formula	symmetry	system	method	remark	result
Pd2 Si2 Zr1	No. 139	arsenic replacing silicon, 1 in 10	optPBE-vdW	doubtful: it includes the strain energy of another functional's geometry	substitution energy 0.64 eV
As1 Bi2 Hf4 Sb1	No. 164	phosphorus replacing arsenic, 1 in 4	r2SCAN	-	a 4.014 angstrom; lattice parameter c 13.47 angstrom; average nearest-neighbor distance at the 6-coordinate dopant site 2.539 angstrom; lattice volume change on a per-atom basis -0.544 %
Ag1 Hf1 Zn1(1 1 0) slab	No. 107	10.8 Å film	HSE03	-	calculated energy gap 0.00 eV
barium iron tantalate	No. 225	neutral iron antisite on the tantalum site, 40-atom cell	r2SCAN+rVV10	not the ground state	net magnetic moment of the simulation cell (spin only) 23 μ_B; maximum atom-resolved spin moment 4.102 μ_B
MnPt7Ge2Bi2	I4/mmm	-	PBEsol+DMFT	-	largest paramagnetic-state d-shell local moment at long times 3.866 μ_B; max. d-shell μ_inst 3.980 μ_B
SrLaAu3	Cmcm	(001) surface, 9.1 Å film	HSEsol	-	D(E) averaged from about 0.2 eV below to about 0.2 eV above E_F 0.500 states/eV per atom
titanium trisulphide	No. 63	isolated sheet, 2 layers	rVV10	doubtful: the gap is so narrow that the bands may be inverted	conduction-band effective mass 0.66 m_0
rhombohedral LaAlO3	R-3c	Ta substituting for Al, 1 in 8	HSE06	doubtful: it includes the strain energy of another functional's geometry	substitution energy 4.49 eV